- HfZr5N8 (I-4): PET-OMat-S (machine-learned potential) Voigt–Reuss–Hill shear modulus 23.14 GPa, Young's modulus E in the Hill approximation 65.32 GPa, highest zone-center phonon frequency of the computed cell 761.7 cm-1, energy of mixing ΔE_mix (reference states: Hf3N4 and Zr3N4, both in space group I-43d) 0.146 meV atom⁻¹, ν (Hill average) 0.411
- Al4AsSb3 (R3m): PET-OMAD-S (machine-learned potential) Voigt–Reuss–Hill shear modulus 29.07 GPa, Young's modulus E in the Hill approximation 73.92 GPa, stiffness matrix element C11 97.41 GPa, stiffness matrix element C12 33.80 GPa, stiffness matrix element C13 29.26 GPa, stiffness matrix element C33 105.8 GPa
- Ta2W3Mo intermetallic (Cmm2): PET-OMat-S (machine-learned potential) Voigt–Reuss–Hill shear modulus 93.33 GPa, Young's modulus E in the Hill approximation 248.6 GPa, ν (Hill average) 0.332, aggregate compressional wave velocity V_P 4.715 km s⁻¹, transverse wave speed c_T in a polycrystalline solid 2.364 km s⁻¹, Debye temperature Θ_D from the average sound velocity 308.7 K
- In2AlGa5As8 (indium aluminum gallium arsenide) (Cm): PET-OMat-S (machine-learned potential) Voigt–Reuss–Hill shear modulus 32.45 GPa, Young's modulus E in the Hill approximation 81.98 GPa, highest zone-center phonon frequency of the computed cell 333.6 cm-1, energy of mixing ΔE_mix (reference states: InGa3As4 and InAl3As4, both in space group Amm2) 0.097 meV atom⁻¹, ν (Hill average) 0.263, Vickers hardness H_V from an empirical formula 4.900 GPa
- SnSi6C7 (R3m): GFN1-xTB (tight binding) Voigt–Reuss–Hill shear modulus 125.7 GPa, Young's modulus E in the Hill approximation 312.0 GPa, stiffness matrix element C11 397.3 GPa, stiffness matrix element C12 127.0 GPa
- WCu2P2Cl2 (Fmm2): PBE+D3(BJ) Voigt–Reuss–Hill shear modulus 18.15 GPa, Young's modulus E in the Hill approximation 44.33 GPa, ν (Hill average) 0.221
- Pt4AlGa7 intermetallic (P-43m): MACE-MPA-0 (machine-learned potential) Voigt–Reuss–Hill shear modulus 18.02 GPa, Young's modulus E in the Hill approximation 50.77 GPa, highest zone-center phonon frequency of the computed cell 239.9 cm-1, energy of mixing ΔE_mix (reference states: PtGa2 and PtAl2, both in space group Fm-3m) 1.069 meV atom⁻¹, ν (Hill average) 0.409, aggregate compressional wave velocity V_P 3.422 km s⁻¹
- Mg3ZnSi2O8 (P-3m1): DFT-PBEsol Voigt–Reuss–Hill shear modulus 52.97 GPa, Young's modulus E in the Hill approximation 139.7 GPa, stiffness matrix element C11 171.1 GPa, stiffness matrix element C12 106.7 GPa, stiffness matrix element C13 69.98 GPa, stiffness matrix element C33 347.6 GPa
- TiVCo2Si2 (Pmn21): MACE-MPA-0 (machine-learned potential) Voigt–Reuss–Hill shear modulus 88.13 GPa, Young's modulus E in the Hill approximation 229.3 GPa, ν (Hill average) 0.301, aggregate compressional wave velocity V_P 7.192 km s⁻¹, transverse wave speed c_T in a polycrystalline solid 3.840 km s⁻¹, Debye temperature Θ_D from the average sound velocity 548.3 K
- GaAlP2 (gallium aluminum phosphide) (P-4m2): PET-OMat-S (machine-learned potential) Voigt–Reuss–Hill shear modulus 48.44 GPa, Young's modulus E in the Hill approximation 120.4 GPa, stiffness matrix element C11 151.6 GPa, stiffness matrix element C12 27.48 GPa, stiffness matrix element C13 55.55 GPa, stiffness matrix element C33 123.0 GPa
- Zn8Cd2TeS5Se4 (Pm): PET-OMat-S (machine-learned potential) Voigt–Reuss–Hill shear modulus 24.91 GPa, Young's modulus E in the Hill approximation 65.08 GPa, highest zone-center phonon frequency of the computed cell 316.4 cm-1, energy of mixing ΔE_mix (reference states: CdZn4S3Se2 and CdZn4Te3Se2, both in space group Cm) 1.646 meV atom⁻¹, ν (Hill average) 0.306, aggregate compressional wave velocity V_P 4.333 km s⁻¹
- SnPb2S2Se (P3m1): DFT-PBE Voigt–Reuss–Hill shear modulus 16.15 GPa, Young's modulus E in the Hill approximation 42.80 GPa, stiffness matrix element C11 78.24 GPa, stiffness matrix element C12 28.10 GPa, stiffness matrix element C13 27.90 GPa, stiffness matrix element C33 51.30 GPa